Simulation summary

compound, symmetry, case, functional, substitution energy E_sub [eV]
Ga4PtRu2, "I4/mmm, no. 139", "Ni(Pt) defect, 1 in 4", r2SCAN, 0.24